Calculations on the band of the bend of SH bonded to Mo (one mode per cell) at the reacting site after the step O-MoCl4* + H2S → O-MoCl3(SH)* + HCl (earlier: MoCl5 binds at O-H and loses Cl as HCl) on hydroxylated (101) face of α-cristobalite SiO₂ with 4.9 OH nm⁻² present as single silanols (A_cell = 1.6 nm²) with rev-vdW-DF2 (remark: not checked against measurements; the product may have lower forms) yield an IIR per cell (E ⊥ surface) of 1.3 km/mol.